With HSE, we obtain for Zr₄CuGa(101) in #124 (6.1 Å film) a density of states within about 0.2 eV of the Fermi energy of 0.824 states/eV per atom.
Calculations on BaPtSi₃ in #107 with r²SCAN yield a density of states within about 0.2 eV of the Fermi energy of 0.328 states/eV per atom.
With HISS, we obtain for Ag₅Al₄(100) in #139 (8.7 Å film) a density of states within about 0.2 eV of the Fermi energy of 0.246 states/eV per atom.
Calculations on Au₃Ag(0001) in #194 (7.2 Å film) with MS0 yield a density of states within about 0.2 eV of the Fermi energy of 0.366 states/eV per atom.